At the r2SCAN level, a free-standing (111) slab, 0.69 nm thick, of cubic Al₂Au (Fm-3m) (slab of 6 atomic planes cleaved to leave Al 0.87 Å above the underlying Au plane on each face, conduction along [10-1] at 300 K) (remark: not checked against measurements) shows a ballistic conductance per unit width of 7.56 G₀/nm, a ballistic conductance per unit cross-sectional area of 0.845 ×10¹⁵ S/m², a ballistic conductance per unit area normalised by its bulk value of 1.19 and a conductivity relative to bulk at the same constant relaxation time of 0.776.

At the RPBE-D3//r²SCAN+rVV10 level, octafluorocyclobutane adsorbed on Ge(100)-(2×1), with one H on each dimer atom (adsorbed without dissociation, 0.78/nm²) (remark: not checked against measurements) shows an E_ads (negative for stable adsorption) of -0.16 eV.

At the r2SCAN level, F on O's site in Si2N2O (Cmc21) (net spin 1 μB at charge 0 and 0 μB at charge -1, in a metastable form at charge 0) (remark: one charge is never the lowest (negative U); it has rearranged away from the named sites) shows a mass-weighted displacement ΔQ between charge states 0 and -1 of 6.59 amu^½ Å and a max. atomic displacement, 0/-1 of 0.88 angstrom.

According to B2GP-PLYP-D3(BJ)//ωB97X-D3(BJ), the gas-phase dissociation YCl3(PMe3) → YCl3 + PMe3 (remark: not checked against measurements) has an energy required to break the bond at T = 0 K of 1.62 eV.

According to r²SCAN + Landauer transport, the Mo-doped Σ3 (112)[1-10] symmetric tilt grain boundary of fcc Cu (dopant on Cu site, 6.39 dopant atoms/nm²) (remark: this method missed its lab check on pure metals' clean boundaries; may not be converged) has an excess specific resistance relative to the clean boundary of 0.86 fΩ m², a specific resistance (resistance × area) of 0.965 fΩ m², a mean electron reflection probability of 52.1 % and a ballistic Landauer conductance per unit area of 0.5401 ×10¹⁵ S/m².

According to RPBE, a single W adatom at a type-A step edge (square microfacet) of Hf(0001) (remark: the same calculation in r2SCAN+rVV10 missed its lab check on barriers; the adatom is metastable, as it's lower once it enters or rearranges the surface; it may sink or react before it hops; the slab's magnetism may be an artefact) has a hop barrier on the terrace at the top of the step of 0.213 eV and an edge-diffusion activation barrier at the lower step edge (hop mechanism) of 1.004 eV.

According to optB88-vdW//rev-vdW-DF2, the step HCHO* → HCO* + H* on TMM-precovered Ru(0001) (2.9 TMM/nm²) (1.02 nm² cell, tmm: trimethylenemethane) (remark: the same calculation in rev-vdW-DF2 missed its lab check on clean surfaces' barriers; any barrier to entering the layer is left out) has an E_a,app (from the gas-phase reactant) of -0.75 eV.

According to DD-PBE0 on HSE06 geometries, the vacancy–S complex (V_In–S_P) in zinc-blende InP (F-43m) (charge 0, spin 1, about Cs symmetry, nucleus: P with 3 In at 2.55 to 2.56 Å, with the most spin, mean of 2 alike) (remark: the ground state is unsure; the isotropic part lacks core polarization) has a ³¹P Fermi contact hyperfine constant of 102 MHz and a dipolar ³¹P hyperfine coupling T (A∥ = A_iso + 2T) of 111 MHz.

At the r2SCAN level, brittle cleavage on a (100) plane containing an interstitial hydrogen layer in cubic Ir (Fm-3m) (Γ_H = 27.08 nm⁻² (2 per primitive 2D cell), cell charge q = 0, cleaved between atomic planes spaced by 1.92 Å) (remark: not checked against measurements; the guests by themselves already part the crystal) shows an ideal work of separation to form two relaxed surfaces of 0.116 J m⁻².

According to r²SCAN ΔSCF on r²SCAN+rVV10 geometries, a Cl atom (bonded to In of the surface; accepting an H bond from O) of reacted HCl (split into Cl (on In) and H (on O)) on hydroxylated bixbyite In2O3(111), with 3.4 bridging OH per nm² (coverage 0.56 per nm²) (remark: not checked against measurements; other products may be lower) has a Cl 2p3/2 binding energy minus that of Cl bonded to H in gaseous HCl of -4.53 eV, a Cl 2p3/2 binding-energy shift excluding final-state relaxation, relative to Cl bound to H in gaseous HCl of -1.68 eV and a Cl 2p3/2 core-level shift minus its initial-state part, relative to Cl bonded to H in gas-phase HCl of -2.85 eV.

At the ωB97X-D3(BJ) level, gaseous CoCp(NMe3) (name: (cyclopentadienyl)(trimethylamine)cobalt) shows a Hirshfeld charge of the cobalt atom of 0.04 e, a Cp ligand charge (Hirshfeld) of -0.31 e, a q_Hirshfeld(NMe3) of 0.27 e, a Hirshfeld atomic spin population of cobalt of 1.85, a Hirshfeld ρ_spin(Cp) of 0.10 and a Hirshfeld spin density on the trimethylamine ligand of 0.06.

At the r2SCAN level, an N-Si2Ga dangling bond near the polar Al₀.₂₅Ga₀.₇₅N/Si₃N₄ interfaces (1.3 Å into the amorphous Si3N4 from interface 1, the metal face, (0001), of Al0.25Ga0.75N against Si3N4, Fermi level at the VBM of Al0.25Ga0.75N, against H2 molecules) (remark: one site in one model; the carrier is trapped on other atoms nearby; not checked against measurements) shows an E_f from the H-passivated site, q = 0 of 2.03 eV.